Simulation summary

rVV10 predicts that BCl3 (space group P63/m) (at 2 GPa) has a lowest Γ-point phonon frequency excluding acoustic modes (imaginary reported as negative) of 62.04 cm-1.
r2SCAN+rVV10 gives Ti3Te4 (space group R-3m) a lowest Γ-point phonon frequency excluding acoustic modes (imaginary reported as negative) of 39.22 cm-1.
r2SCAN predicts that CaF2-type platinum dialuminide (-1.2% uniaxial strain along [001]) has a lowest Γ-point phonon frequency excluding acoustic modes (imaginary reported as negative) of 238.8 cm-1.
rVV10 predicts that Pt3TeSSe4 (space group P3m1, #156) (+2% biaxial strain in the (0001) plane, other dimensions held) has a lowest Γ-point phonon frequency excluding acoustic modes (imaginary reported as negative) of 24.79 cm-1.